Simulation summary

Formula & Space group & System & measured & Functional & Remark & Result \\
\hline
NiAl$_5$ & P$\bar{3}$m1 & - & - & DFT-PBEsol & - & volume 14.8 Å³ per atom \\
FeAl5Cd & Ama2 & - & - & MACE-MPA-0 (machine-learned potential) & - & transverse speed of sound in a polycrystal 2.729 km/s; elastic Debye temperature 362.9 K \\
TiS$_2$ & I4$_1$/amd & - & TiS2 (P-3m1): band gap 0.2 eV (approximate, degenerate semiconductor) & PBE0-1/3 & - & theoretical widest gap near the Fermi level 1.340 eV; theoretical gap between filled and empty levels 1.340 eV \\
RhNi2Al4 & C2/m & - & - & DFT-PBEsol & - & volume 13.4 Å³ per atom \\
InSb & - & (110) film, about 8 Å thick, with As for the outermost Sb & - & SCAN+rVV10 & - & theoretical band gap 0.00 eV \\
Nb$_{14}$PtSn & Cmmm & neutral Sn on the Nb site (Sn$_{\mathrm{Nb}}$) (site 5 of 6), 32-atom cell & - & DFT-PBEsol & - & density of states within about 0.4 eV of the Fermi level 0.909 states/eV per atom \\
RuPd2NiGe2 & P42/nmc & (001) surface, 6.4 Å film & - & DFT-PBEsol & - & surface energy 1.40 J/m² \\
YAgHfS$_4$ & Imma & neutral S on the Hf site (S$_{\mathrm{Hf}}$), 28-atom cell, from the pure elements & - & DFT-PBEsol & - & formation energy 6.65 eV \\
MgRhCo2C & P4/mmm & neutral C-on-Co antisite, 30-atom cell, from the pure elements & - & PET-OMat-S (machine-learned potential) & - & formation energy 2.60 eV \\
Zr$_2$Ti$_2$CuAg & P4mm & - & - & DFT (LDA) & - & volume 17.1 Å³ per atom \\
YV$_2$Al$_4$ & I4/mmm & neutral vanadium monovacancy (v$_{\mathrm{V}}$), 28-atom cell & - & DFT (r2SCAN) & doubtful: the cells may be in different spin or electronic states, so their differences needn't come from the stated change & density of states within about 0.4 eV of the Fermi level 0.503 states/eV per atom \\
Y2NiZn7 & P-4m2 & neutral Zn vacancy (site 5 of 5), 30-atom cell, from the pure elements & - & TM & doubtful: it includes the strain energy of another functional's geometry & formation energy 1.01 eV \\